- bare a-InGaZnO4, surface In atom (bonded to 4 O, and to Cl of the adsorbate; 1.1 Å below the adsorbate-free surface's top heavy atom) beside intact adsorbed AlCl3, adsorption density 0.86 nm⁻²: PBEsol ΔSCF on r²SCAN+rVV10 geometries (remark: its lab check passed, but had no case like this; one small patch, and a learned potential made the glass; its calibration, in a metal, may not carry over) In 3d5/2 BE (vs. E_vac of the adsorbate-free surface, one-point calibration to experiment) 450.37 eV